Within HSE06, monoclinic Au4 Hf1 Mn1 (C2/m, monoclinic) is found to have a lowest zone-center optical phonon frequency (negative if imaginary) of 67.49 1/cm.
tetragonal La1 N1 Ru2 Si2 (I4/mmm, tetragonal) was studied in PBEsol, where its lowest zone-center optical phonon frequency (negative if imaginary) equals 80.93 1/cm.